Ge vacancy defect near the (001) Ge/GeO2 interface, Ge side of interface 1, 2.1 Å in, site bound to 4 Ge by r²SCAN (remark: one site in one model; shallow levels aren't counted; the defect moves or rebonds away from this site; includes a wider rearrangement of the stack) → energetically favored charge state with E_F at the VBM of germanium 0.00 e, stable charge state at the Ge CBM -2 e